Within r²SCAN, Mo2Ru3Ag3 intermetallic [Amm2] is found to have an intrinsic resistivity at 300 K of 79.0 μΩ-cm.

Within r²SCAN, CaZn2Ge2 [C2/m] (remark: doubtful) is found to have an intrinsic resistivity at 300 K of 62.5 μΩ-cm.

TiMoN [Pmn21] was studied in GGA-PBEsol, where its intrinsic resistivity at 300 K equals 24.8 μΩ-cm.

ScPt2In intermetallic [Cmcm] was studied in GGA-PBEsol, where its intrinsic resistivity at 300 K equals 20.7 μΩ-cm.

Ni2CuSn intermetallic [I4/mmm] was studied in GGA-PBEsol, where its intrinsic resistivity at 300 K equals 7.5 μΩ-cm.

TiNbGaC (titanium niobium gallium carbide) [P63mc] was studied in GGA-PBEsol, where its intrinsic resistivity at 300 K equals 20.9 μΩ-cm.

Within r²SCAN, ScHf2N2 (scandium hafnium nitride) [Immm] is found to have an intrinsic resistivity at 300 K of 34.5 μΩ-cm.

Within r²SCAN, Zr2Ni2GeSi [P4mm] is found to have an intrinsic resistivity at 300 K of 32.5 μΩ-cm.

Within GGA-PBEsol, TiW6Ga intermetallic [Amm2] is found to have an intrinsic resistivity at 300 K of 71.7 μΩ-cm.

LuSc2N [R-3m] was studied in GGA-PBEsol, where its intrinsic resistivity at 300 K equals 121.7 μΩ-cm.

MgNi2P2 (magnesium nickel phosphide) [I4/mmm] was studied in GGA-PBEsol, where its intrinsic resistivity at 300 K equals 15.4 μΩ-cm.

HfCdZn intermetallic [P4/nmm] was studied in GGA-PBEsol, where its intrinsic resistivity at 300 K equals 26.5 μΩ-cm.